Simulation summary

With DFT-r2SCAN, we obtain for monoclinic Al2GaN3 [Cm] a vibrational free energy at 50 K of 92 meV per atom, a vibrational free energy at 100 K of 91 meV per atom, a vibrational free energy at 200 K of 87 meV per atom, a vibrational free energy at 298 K of 78 meV per atom, a vibrational free energy at 600 K of 18 meV per atom and a vibrational free energy at 1000 K of -113 meV per atom. With r2SCAN+rVV10, we obtain for RbTaCl6 [C2/c] a vibrational free energy at 50 K of 29 meV per atom, a vibrational free energy at 100 K of 23 meV per atom, a vibrational free energy at 200 K of -1 meV per atom, a vibrational free energy at 298 K of -36 meV per atom, a vibrational free energy at 600 K of -186 meV per atom and a vibrational free energy at 1000 K of -443 meV per atom. Calculations on tetragonal CuF20Sb2Xe4 [I-4] with r2SCAN+rVV10 yield a vibrational free energy at 50 K of 47 meV per atom, a vibrational free energy at 100 K of 42 meV per atom, a vibrational free energy at 200 K of 23 meV per atom, a vibrational free energy at 298 K of -5 meV per atom, a vibrational free energy at 600 K of -129 meV per atom and a vibrational free energy at 1000 K of -352 meV per atom. With DFT-r2SCAN, we obtain for tetragonal InIr2Nb2Sb [I-42d] a vibrational free energy at 50 K of 30 meV per atom, a vibrational free energy at 100 K of 27 meV per atom, a vibrational free energy at 200 K of 8 meV per atom, a vibrational free energy at 298 K of -21 meV per atom, a vibrational free energy at 600 K of -154 meV per atom and a vibrational free energy at 1000 K of -389 meV per atom. Calculations on rhombohedral F6HfTi [R-3m] with r2SCAN+U yield a vibrational free energy at 50 K of 47 meV per atom, a vibrational free energy at 100 K of 44 meV per atom, a vibrational free energy at 200 K of 28 meV per atom, a vibrational free energy at 298 K of 4 meV per atom, a vibrational free energy at 600 K of -112 meV per atom and a vibrational free energy at 1000 K of -322 meV per atom. Calculations on rhombohedral F6MgNi [R-3] with r2SCAN+U yield a vibrational free energy at 50 K of 65 meV per atom, a vibrational free energy at 100 K of 63 meV per atom, a vibrational free energy at 200 K of 55 meV per atom, a vibrational free energy at 298 K of 38 meV per atom, a vibrational free energy at 600 K of -48 meV per atom and a vibrational free energy at 1000 K of -218 meV per atom. With r2SCAN+rVV10, we obtain for AgAlTeS [Cc] a vibrational free energy at 50 K of 33 meV per atom, a vibrational free energy at 100 K of 27 meV per atom, a vibrational free energy at 200 K of 5 meV per atom, a vibrational free energy at 298 K of -28 meV per atom, a vibrational free energy at 600 K of -171 meV per atom and a vibrational free energy at 1000 K of -419 meV per atom. Calculations on Mg2OSe [Pmmn] with DFT-r2SCAN yield a vibrational free energy at 50 K of 52 meV per atom, a vibrational free energy at 100 K of 50 meV per atom, a vibrational free energy at 200 K of 39 meV per atom, a vibrational free energy at 298 K of 19 meV per atom, a vibrational free energy at 600 K of -81 meV per atom and a vibrational free energy at 1000 K of -272 meV per atom.